Simulation summary

DFT (PBEsol) run on TaNi2Cu (I-4m2, #119) (remark: doubtful) finished: ωp ∥ c = 1.894 eV
DFT (PBEsol) run on SrAlPd2Ga (I-4m2), on the lattice of SrMgPd2Ga (remark: doubtful) finished: ωp ∥ c = 3.830 eV, ρλ along the c-axis = 25.68 10⁻¹⁶ Ω m²
DFT (PBEsol) run on BaPt2In (R-3m) (remark: doubtful) finished: ωp ∥ c = 2.098 eV, ρλ along the c-axis = 68.99 10⁻¹⁶ Ω m²